Q: What does HSE06 give for Ca<sub>2</sub>Pd<sub>2</sub>Ge [Fdd2, no. 43]?
A: The calculated band gap is 0.00 eV.